With DFT (r2SCAN), we obtain for orthorhombic Rb$_{2}$Pt(CN)$_{4}$ (rubidium tetracyanoplatinate) (Imma, orthorhombic) an elastic constant (C11) of 17.4 GPa, an elastic constant (C12) of 10.5 GPa, an elastic constant (C13) of 10.8 GPa, an elastic constant (C22) of 52.5 GPa, an elastic constant (C23) of 20.4 GPa and an elastic constant (C33) of 41.1 GPa.
Calculations on rhombohedral CaLa$_{2}$GeO$_{6}$ (R$\bar{3}$, rhombohedral) with DFT (r2SCAN) yield an elastic constant (C11) of 244 GPa, an elastic constant (C12) of 100 GPa, an elastic constant (C13) of 87.1 GPa, an elastic constant (C33) of 240 GPa, an elastic constant (C44) of 47.3 GPa and an elastic constant (C14) of -20.3 GPa.